DFT results

## an antiparallel bilayer of PtSe2 on HfS2 in AbC CbA stacking, sites lettered from the bottom, anions in capitals, strained to a common lattice
HSE06-D3(BJ) on r2SCAN+rVV10 geometries results
remark: not checked against measurements; sensitive to the layer spacing, which this method didn't relax
stacking energy with respect to AbC AcB: 125.86 meV per unit cell

## diamond cubic elemental silicon in Fd-3m, defect pair of an interstitial H atom and a substitutional C impurity (H_{i}–C_{Si}), charge 0, spin 1/2, about C3v symmetry, nucleus: H with 1 C at 1.12 Å, part of the defect, 2.14 Å from the atom with the most spin
DD-PBE0 on HSE06 geometries results
¹H isotropic hyperfine coupling constant: -20.1 MHz
¹H anisotropic hyperfine constant b (A∥ = a + 2b): 15.7 MHz
N↑ − N↓ in the atom's Voronoi cell: 0.120 electrons

## Gd-doped wurtzite GaN with Gd on 4.17% of cation sites, stress-free, single Ga46Gd2N48 special quasirandom structure, lowest-barrier path found without constraints for polarization reversal in 48 formula units
HSE06 on r2SCAN+rVV10 geometries results
remark: not checked against measurements
transition-state energy for polarization switching, relative to the initial polar state: 100.8 meV per formula unit

## amorphous phase of In-Ga-Zn-O with 4:2:3 cation stoichiometry, Ga atom (bonded to 5 O; 3.76 Å from the defect) at interstitial H (charge -1; as H on metal; nearest metals In at 1.9 Å, In at 1.9 Å, Zn at 3.5 Å, Zn at 3.5 Å and In at 3.6 Å)
DFT (r2SCAN) results
remark: not checked against measurements; a learned potential made the glass; usually not the lowest form at this charge; includes a lasting rearrangement of the glass; without the cell's charged background, about 0.2 eV higher per unit of positive charge; with the core hole its sign may differ
Ga 1s binding energy shift without final-state effects, relative to the Ga average in the defect-free film: -0.11 eV
initial-state contribution to the Ga 1s binding energy shift, referenced to the same atom with no defect present: -0.06 eV

## α-quartz silicon(IV) oxide in P3221, defect pair of a Ge-for-Si substitution and an Al-for-Si substitution (Ge_{Si}–Al_{Si}), charge 0, spin 1/2, about C1 symmetry, nucleus: O with 1 Si at 1.62 Å and 1 Ge at 1.71 Å, 2.82 Å from the atom with the most spin
DD-PBE0 on HSE06 geometries results
remark: HSE06, which gave the structure, may spread the hole too far
isotropic hyperfine parameter a for ¹⁷O: -0.26 MHz
anisotropic ¹⁷O hyperfine coupling constant b (A∥ = a + 2b): -5.03 MHz
¹⁷O quadrupole coupling constant: -7.20 MHz
N↑ − N↓ in the atom's Voronoi cell: 0.024 electrons

## isolated neutral F–Hf atom pair, lowest potential curve found, separated-atom asymptote set to zero
scalar-relativistic CCSD(T) results
remark: not checked against measurements; lacks spin-orbit coupling, which matters here
potential energy of interaction with the atoms 1.4 Å apart: 0.307 eV
potential energy of interaction with the atoms 1.5 Å apart: -3.325 eV
potential energy of interaction with the atoms 1.6 Å apart: -5.403 eV

## amorphous InGaZnO4 cooled from the melt at 270 K/ps, O atom (neighbours Zn at 1.91 Å (which has 4 O), Zn at 1.92 Å (4 O), Zn at 1.97 Å (4 O), Zn at 2.08 Å (4 O)), quenched sample no. 2, free of defects, convolved with a 1 eV broadening function, energies calibrated on the observed peak of ZnO
LAK with a full core hole on r2SCAN geometries results
remark: not checked against measurements; a learned potential made the glass
O K-edge absorption cross section at the 1st of 3 peaks: 1.38 Mb
X-ray absorption cross-section σ at the 2nd of 3 O K-edge peaks: 0.71 Mb
σ_peak (O K-edge XAS, peak 3 of 3): 0.51 Mb

## reaction CH2C(CH2)O* + O* → CH2C(CH)O* + OH* on the Ru(10-15) surface
harmonic transition-state theory on RPBE//rev-vdW-DF2 results
base-10 logarithm of the per-site forward rate constant in s⁻¹ at 200 °C and unit coverages: -5.0
base-10 logarithm of the per-site forward rate constant in s⁻¹ at 300 °C and unit coverages: -1.8
base-10 logarithm of the per-site forward rate constant in s⁻¹ at 400 °C and unit coverages: 0.4
log₁₀(k_−1/s⁻¹), reverse step, per site with θ = 1 for each reacting adsorbate, T = 300 °C: 0.5

## θ-TaN in P-6m2, Co on Ta's site
RPBE results
remark: not checked against measurements
defect relaxation volume: -2.6 Å³
local magnetic moment on the solute atom: 0.0 Bohr magnetons
change in total magnetic moment due to the defect: 0.0 Bohr magnetons
dE_f/dε for biaxial strain in the (001) plane, tension positive: 52 meV/%
strain coefficient of the formation energy for uniaxial stress along [100], tension positive: 19 meV/%

## reaction Al(C2H5)(Cp)* → Al(C2H5)* + (Cp)* on Al-terminated Al3Ti(110)
rev-vdW-DF2 results
remark: this method missed its lab check; the saddle has no imaginary mode on a rigid slab
Ea from the adsorbed reactant: 0.19 eV

## O vacancy with added NH near the interface of amorphous SiO2 on amorphous InGaZnO4, 3.3 Å deep in a-InGaZnO4, measured from interface 1
HISS results
remark: one site in one model; includes a wider rearrangement of the stack; a lower structure may be missing; the passivant doesn't stay bonded at the defect; an unsure charge correction; not checked against measurements
defect passivation energy versus isolated N2 and H2 molecules, negative if exothermic, EF at mid-gap of amorphous InGaZnO4: 1.24 eV
energy of the passivation reaction with NH3 that releases H2 (negative = exothermic), EF at midgap of amorphous InGaZnO4: 2.47 eV

## amorphous phase of In-Ga-Zn-O with 2:3:1 cation stoichiometry, In atom (bonded to 5 O and 1 H; to 6 O without the defect; 1.93 Å from the defect) at an O vacancy holding one H (charge -1; as H on metal; the missing O was bonded to 1 In and 2 Ga; nearest metals Ga at 2.0 Å, In at 2.1 Å, Ga at 2.2 Å, Ga at 2.6 Å and Ga at 3.4 Å)
DFT (r2SCAN) results
remark: not checked against measurements; a learned potential made the glass; it may ionize in a larger cell; metals trap two of the electrons, and in HSE06 such forms are almost never as stable as charge +1; without the cell's charged background, about 0.2 eV higher per unit of positive charge; with the core hole its sign may differ
In 1s binding energy shift without final-state effects, relative to the In average in the defect-free film: 0.25 eV
initial-state contribution to the In 1s binding energy shift, referenced to the same atom with no defect present: 0.21 eV